Simulation summary

With r2SCAN+U, we obtain for Na4MnO4 (space group P-1) a m_e* at 2° from the (100) plane normal of 2.2 m₀, an effective mass of electrons at an angle of 20° to the crystallographic b axis of 2.7 m₀ and a m_e* at 18° from c of 10 m₀.